When Ag2Rh5 (space group I4/mmm) is calculated with HSE06, the calculated energy band gap is 0.0 eV.

We ran HSE06+D3(BJ) on ordered ZrSe0.25S1.25Te0.5 (space group P1) and found that its calculated energy band gap is 0.4 eV.

When MoVS2Se2 (space group P-6m2) is calculated with rVV10, the calculated energy band gap is 0.0 eV.

When RbKPb2P2 (space group P3m1) is calculated with M06-SX, the calculated energy band gap is 0.9 eV.

When Co2PtNi (space group Pmma) (at a pressure of 8 GPa) is calculated with PBEsol+DMFT, the calculated energy band gap is 0.0 eV.

We ran HSE06@PBE on ordered Mg0.375Cd0.25Zn0.375O (space group Cm) (at a pressure of 3 GPa) and found that its calculated energy band gap is 2.1 eV.

When CsAlTe2 (space group Immm) (at a pressure of 8 GPa) is calculated with LDA, the calculated energy band gap is 0.8 eV.

We ran PBEsol+D3 on ordered Mg0.5Zn0.5O (space group C2/m) (at a pressure of 8 GPa) and found that its calculated energy band gap is 2.4 eV. When Mg0.5Zn0.5O (alloy) is measured, the band gap is 4.5 eV (film, metastable solid solution).

We ran PBEsol on Pt2Al (space group Pmma) (+1.5% biaxial strain in the (001) plane) and found that its calculated energy band gap is 0.0 eV.

We ran HSE06 on ordered Mg0.5Cd0.25Hg0.25Te (space group I-4) and found that its calculated energy band gap is 1.9 eV.

When Sb6SeS5 (space group P1) (at a pressure of 2 GPa) is calculated with rev-vdW-DF2, the calculated energy band gap is 0.0 eV.

When PbAs (space group C2/m) is calculated with HSE06, the calculated energy band gap is 0.0 eV.

We ran HSE06 on CdPbMg2O4 (space group Pmm2) and found that its calculated energy band gap is 2.2 eV.

We ran PBEsol on Pb4BiSbBr2 (space group Cmmm) and found that its calculated energy band gap is 0.0 eV.

We ran HSE06 on In13C2 (space group R-3m) and found that its calculated energy band gap is 0.0 eV.

We ran DD-r2SCANH on ordered Hf0.5Zr0.25Ti0.25O2 (space group C2/m) (biaxially strained by +1% in the (001) plane) and found that its calculated energy band gap is 4.6 eV.